Computed values

Mg2AuAlSe4 [I-42m] / r2SCAN+rVV10 / enthalpy of formation -0.99 eV atom⁻¹
RuBi4I2 [I4/m] / r2SCAN+rVV10 / enthalpy of formation -0.22 eV atom⁻¹